Simulation summary

low-density a-InGaZnO4 (ρ = 5.24 g/cm³), Zn atom (bonded to 5 O at 1.96 to 2.22 Å), defect-free, quenched sample 3 by HSE06 on r2SCAN geometries (remark: such values missed their lab check; a learned potential made the glass) → nuclear quadrupole coupling constant C_Q of ⁶⁷Zn 24.1 MHz
indium zinc oxide (amorphous, 1 In per 3 Zn), Zn atom (bonded to 4 O; 2.66 Å from the defect) at interstitial H (charge -1; as H on metal; nearest metals Zn at 1.7 Å, Zn at 1.7 Å, Zn at 2.6 Å, Zn at 2.6 Å and Zn at 2.7 Å) by HSE06 on r2SCAN geometries (remark: such values missed their lab check; a learned potential made the glass; usually not the lowest form at this charge) → nuclear quadrupole coupling constant C_Q of ⁶⁷Zn 14.7 MHz
amorphous In-Ga-Zn-O (In:Ga:Zn = 1:3:6), Zn atom (bonded to 5 O; 3.28 Å from the defect) at an O vacancy holding two H (charge 0; as two H on metals; the missing O was bonded to 1 In, 1 Ga and 1 Zn; nearest metals Ga at 2.2 Å, Zn at 2.2 Å, In at 2.3 Å, Zn at 3.3 Å and Zn at 3.5 Å) by LAK on r2SCAN geometries (remark: such values missed their lab check; a learned potential made the glass) → nuclear quadrupole coupling constant C_Q of ⁶⁷Zn 20.8 MHz
gallium zinc oxide (amorphous, 1 Ga per 5 Zn), Zn atom (bonded to 4 O at 1.94 to 2.01 Å), defect-free, quenched sample 1 by r2SCAN with semicore states (remark: such values missed their lab check; a learned potential made the glass) → nuclear quadrupole coupling constant C_Q of ⁶⁷Zn 22.3 MHz
amorphous In-Ga-Zn-O (In:Ga:Zn = 1:1:2), Zn atom (bonded to 4 O; 3.58 Å from the defect) at an O vacancy (charge +2; the missing O was bonded to 1 In and 3 Zn; nearest metals Zn at 2.0 Å, Zn at 2.0 Å, Zn at 2.3 Å, In at 2.4 Å and In at 3.3 Å) by r2SCAN (remark: such values missed their lab check; a learned potential made the glass; includes a lasting rearrangement of the glass) → nuclear quadrupole coupling constant C_Q of ⁶⁷Zn -31.6 MHz, quadrupolar asymmetry parameter η_Q 0.43
amorphous In-Ga-Zn-O (In:Ga:Zn = 4:2:3), Zn atom (bonded to 3 O; to 4 O without the defect; 2.62 Å from the defect) at an O vacancy holding one H (charge +1; as H on metal; the missing O was bonded to 2 In and 2 Zn; nearest metals In at 2.0 Å, Zn at 2.2 Å, In at 2.3 Å, Zn at 2.6 Å and In at 3.4 Å) by HSE06 on r2SCAN geometries (remark: such values missed their lab check; a learned potential made the glass) → nuclear quadrupole coupling constant C_Q of ⁶⁷Zn 55.1 MHz